First-principles data

YSc3Se4 (Cmmm) by r2SCAN => elastic stiffness C44 24.0 GPa, elastic stiffness C55 90.8 GPa, elastic stiffness C66 23.6 GPa
LiSr3MoO6 (C2/c) by r2SCAN+U => elastic stiffness C44 46.8 GPa, elastic stiffness C55 63.4 GPa, elastic stiffness C66 46.8 GPa, elastic stiffness C15 2.9 GPa, elastic stiffness C25 -16.7 GPa, elastic stiffness C35 -3.7 GPa
ordered Cs0.5Rb0.5YbP (#99) by r2SCAN+rVV10 => electron effective mass m* 0.51 m0
Ba2YSe3 (#12) by r2SCAN+rVV10 => yttrium electric field gradient (Vzz) 0.78 ×10²¹ V/m², η of the EFG at Y 0.49
LaCuMgFeO6 (#7) by r2SCAN+U shifted to the HSE06 gap => calculated absorption onset relative to the band gap 0.02 eV, direct absorption onset at α = 10 μm⁻¹ 1.51 eV, direct-transition absorption coefficient α(589 nm) 40 per μm, ideal solar cell efficiency η (thickness L = 0.5 μm, direct absorption) 32.2 %
Ti2ZnGa3 (#65) by r2SCAN => average net Bader charge per Ti atom 1.11 e, average net Bader charge per Zn atom -0.31 e, average net Bader charge per Ga atom -0.64 e
BaEuH2Br2 (#99) by r2SCAN => centroid of the occupied H 1s PDOS (E_VBM = 0) -3.54 eV, bromine 4p occupation number per atom 5.6, centroid of the occupied Br 4p PDOS (E_VBM = 0) -4.94 eV
LaPdGa2 (#65) by r2SCAN => absorption cross section per unit volume of a small sphere in water from 400 to 700 nm 24 μm²/μm³, absorption cross section per unit volume of a small sphere in water from 700 to 1350 nm 5.3 μm²/μm³
C12H17KO (#4) by r2SCAN with spin–orbit coupling => valence-band spin-splitting energy 0.00 meV, CB spin splitting 0.00 meV
Ag2OF2 (C2/m) by r2SCAN shifted to the HSE06 gap => zero-frequency electronic refractive index 2.09, electronic contribution to the dielectric constant 4.35, optical constant n at 589 nm 3.02, optical anisotropy Δn in the long-wavelength limit 0.519, refractive-index anisotropy at 589 nm 2.307, direct absorption onset at α = 1 μm⁻¹ 1.79 eV
NaLiSiF6 (#149) by r2SCAN shifted to the HSE06 gap => refractive index for 589 nm light polarised normal to the c axis 1.35, refractive index nc at 589 nm 1.34
BaPd2In (R-3m) by r2SCAN => barium 5p occupation number per atom 6.0, EF-referenced center of mass of the occupied Ba 5p partial DOS -13.84 eV, palladium 4d occupation number per atom 9.5, EF-referenced center of mass of the occupied Pd 4d partial DOS -2.81 eV, indium 5s occupation number per atom 1.4, EF-referenced center of mass of the occupied In 5s partial DOS -5.84 eV
Rb3PrTb2Te6 (#12) by r2SCAN+rVV10 => tellurium 5p occupation number per atom 4.8, centroid of the occupied Te 5p PDOS (E_VBM = 0) -1.60 eV
SrLa2P2N6 (P-1) by r2SCAN shifted to the HSE06 gap => refractive index at 58° from [001] at a wavelength of 589 nm 2.28, RI at 589 nm (vibration direction 16° from b) 2.41, n(589 nm) at 30° from the a axis 2.44
Ca2HfTaP4 (#10) by r2SCAN => imaginary part of the interband dielectric function at 0.5 eV 8.2, imaginary part of the interband dielectric function at 0.75 eV 8.4, imaginary part of the interband dielectric function at 1 eV 12, imaginary part of the interband dielectric function at 1.25 eV 12, imaginary part of the interband dielectric function at 1.5 eV 12, imaginary part of the interband dielectric function at 2 eV 10
Sr3In4Sn2 (#12) by r2SCAN => L* value 81, color coordinate a* -2, colour coordinate b* -2, CIELAB chroma C* 3